Calculations on an O atom (bonded to 1 In and 2 Zn at 1.84 to 2.03 Å) in a-InGaZnO$_4$ (cooling rate 270 K/ps) (defect-free, quenched sample 3) with LAK on r²SCAN geometries (remark: such values missed their lab check; a learned potential made the glass) yield an oxygen-17 quadrupolar coupling C_Q of 3.73 MHz.